First-principles data

According to r2SCAN-L, the (100) face of CaGa2Ru in #62 (11.0 Å thin film) has a work function of 4.03 eV.
According to PBEsol, the (110) face of C4Mo3Ta3 in #99 (8.8 Å thin film) has a surface energy σ of 1.93 J/m2.
According to HSE06, a (100) film of Pd4Au4Ag (about 8 Å thick (on the ordered crystal's own axes), with Li for the outermost Au) has a work function of 3.60 eV.
At the MACE-MPA-0 (machine-learned potential) level, Mg2Cd2S3Se in Pmmm shows a cell volume per atom of 20.3 Å³ per atom.
According to MACE-MPA-0 (machine-learned potential), Ag8InGa2 in Cm has a cell volume per atom of 18.1 Å³ per atom.
According to PET-OMat-S+D3(BJ) (machine-learned potential), a sheet of AgCoCl3 in Cmc21 (1 layer) (remark: not the ground state) has a cleaving energy of 0.24 J/m2.
According to HSE06, Li incorporated on the vanadium sublattice in zircon-type LuO4V in #141 (substituted fraction x = 1/6) (remark: doubtful) has a calculated maximum gap around the Fermi energy of 2.518 eV. Experimentally, undoped LuO4V (I41/amd) has a band gap of 3.8 eV (single crystal).
At the PET-MAD-S 1.6 (machine-learned potential) level, the (010) surface of Cu2ZnSiS3Se in Cm (7.4 Å film) shows a surface energy σ of 0.58 J/m2.
At the r2SCAN+rVV10 level, the (100) face of AsMnO8Y2 in #119 (3.5 Å thin film) shows a largest on-site spin moment of 1.524 Bohr magnetons.
At the PBEsol level, a neutral Ag antisite on the Na site in Ag2NaPS4 in #121 (32-atom host supercell, chemical potentials taken from the elemental phases) shows a ΔEf of 2.42 eV.
According to LDA, AlAu2Ti in #123 has a magnetic moment of 0.00 Bohr magnetons per atom.
At the PET-OMAD-S (machine-learned potential) level, the (11-20) face of InSn2Te3 in #164 (4.4 Å thin film) shows a surface energy σ of 0.25 J/m2.
At the HSE12 level, Ga4ScV2 in #139 shows a DOS within ~0.4 eV of EF of 0.314 states/eV per atom.
According to PET-OMat-S (machine-learned potential), Cu2MgSe3SiTe in #8 (remark: without LO-TO splitting) has a highest-frequency Γ mode without LO–TO splitting of 380 cm^-1.
At the Stillinger-Weber (force field) level, Cd4HgS5 in #44 shows a cell volume per atom of 24.9 Å³ per atom.
According to PBEsol, a (110) film of PtAg3Zn4 (about 8 Å thick) has a DOS within ~0.2 eV of EF of 0.345 states/eV per atom.
At the r2SCAN+rVV10 level, a neutral Ag-on-Sc antisite in Sc2FeAg in P4/mmm (32-atom cell, from the pure elements) shows a ΔEf of 1.42 eV.
According to HSE06, Mn incorporated on the Sc sublattice in NiAs-type ScTe in #194 (substituted fraction x = 1/18) (remark: doubtful) has a ΔE_sub of 1.30 eV.
At the HSE06+D3 level, a 2D sheet of H2S2Sr in #164 (4 ML) (remark: doubtful) shows an average electron effective mass of 0.65 m0.
At the PBEsol+DMFT level, Heusler GaMnRu2 in #225 (remark: not the ground state) shows a calculated energy band gap of 0.00 eV.
According to r2SCAN+rVV10, the (110) face of Co2FeNi2Pt3 in #99 (9.4 Å thin film) has a DOS within ~0.2 eV of EF of 0.777 states/eV per atom, a spin polarisation of the electronic states near the Fermi level of -61.53 % and a largest on-site spin moment of 3.279 Bohr magnetons.
According to PET-OMat-S (machine-learned potential), Bi incorporated on the Mg sublattice in pyrite-type MgO2 (substituted fraction x = 1/16) has a ΔE_sub of 4.61 eV.
According to r2SCAN, Cu incorporated on the Fe sublattice in L21 Co2FeGe (substituted fraction x = 1/8) has a ΔE_sub of 0.90 eV.
According to PBEsol, Mn3Si4 in #139 (remark: without LO-TO splitting) has a highest-frequency Γ mode without LO–TO splitting of 481 cm^-1.
According to PBEsol, Zr incorporated on the vanadium sublattice in Si2V in #153 (substituted fraction x = 1/9) has a DOS within ~0.4 eV of EF of 0.433 states/eV per atom.
According to rSCAN, the (100) face of AcAsOZn in #129 (8.3 Å thin film) has an ionization energy of 3.81 eV.
According to HSE06, GaGe3Ti2 in #38 has a calculated energy band gap of 0.00 eV.
At the HSE06 level, Cr2InS4 in #141 shows a largest on-site spin moment of 3.300 Bohr magnetons.
At the OFR2 level, GaInLa3 in #69 shows a calculated energy band gap of 0.00 eV.
At the LDA level, the (110) surface of Ti3Al7 in C2/m (7.5 Å film) shows a calculated energy band gap of 0.00 eV.
According to r2SCAN, IrLiSnTi in #216 has an energy at which optical absorption first reaches 10 per micrometre of 1.719 eV, a reflectance R at λ = 589 nm of 54.94 %, an index of refraction at 589 nm of 6.025, an extinction coefficient k at 589 nm of 2.034, an index of refraction at 193 nm of 1.668 and an extinction coefficient k at 193 nm of 2.103.
At the WC level, the (010) face of Cu6NiPt in #12 (9.1 Å thin film) (remark: doubtful: it includes the strain energy of another functional's geometry) shows a surface energy σ of 2.19 J/m2.